formula  symmetry  method  remark  magnetic moment per atom [Bohr magnetons per atom]
MgNb6O16  P1  r2SCAN meta-GGA  -  0.00
Mg2CoH4  Fd-3m  r2SCAN meta-GGA  -  0.16
Zn4Sb2Te3  P2221  r2SCAN+rVV10  -  0.00
TiSi3C4  P3m1  HSE06 hybrid DFT  -  0.00
TiVO3  R3c  r2SCAN meta-GGA  -  0.00
sodium tetrafluoroberyllate  Cmcm  r2SCAN meta-GGA  -  0.00
ZnInPS  R3m  r2SCAN meta-GGA  -  0.00
Pd8O4BrCl7  P1  r2SCAN meta-GGA  -  0.00
diniobium carbide  P-3m1  DFT (PBEsol)  -  0.00
Zr4S5  C2/m  r2SCAN meta-GGA  -  0.00
CuZn2Ga  Fm-3m  r2SCAN meta-GGA  -  0.00
TbReCo  P3m1  r2SCAN meta-GGA  4f moments left out  0.00
trifluorosulfonium tetrafluoroborate  P63mc  r2SCAN+rVV10  -  0.00
Cs2RbH3  P-3m1  r2SCAN meta-GGA  -  0.00
Bi2SnSe4  R-3m  HSE06+D3  -  0.00
LiMnAu6  Fm-3m  r2SCAN meta-GGA  -  0.00
Co2Mn10S7  P-4m2  r2SCAN meta-GGA  -  0.00
Sb8Se9S3  P-1  r2SCAN+rVV10  -  0.00
Ga9Sb13  Amm2  r2SCAN+rVV10  -  0.00
HgCdIn4Se8  F-43m  r2SCAN meta-GGA  -  0.00
Dy3GaSn4  P-6  r2SCAN meta-GGA  4f moments left out  0.00
Pt2Sn2SeS  P21  r2SCAN meta-GGA  -  0.00
Nb12SnGe3  Fm-3  r2SCAN meta-GGA  -  0.00
CuHg2AlSe4  I-42m  HSE06 hybrid DFT  -  0.00
Cd2AsP  P21/c  r2SCAN+rVV10  -  0.00
Zn3Mn2FeSn6N12  I-4  r2SCAN meta-GGA  the magnetic order is undecided  0.24
aluminum antimonide  Cm  r2SCAN+rVV10  -  0.00
PbTaO3F  P21/c  r2SCAN meta-GGA  -  0.00
Ga3AlTeSe3  P3m1  r2SCAN+D4  -  0.00
HfZrN  Cmmm  r2SCAN meta-GGA  -  0.00
Na2ZnSn4Ge  Cc  r2SCAN meta-GGA  -  0.00
Ba4GaSb3O12  R-3m  r2SCAN+rVV10  -  0.00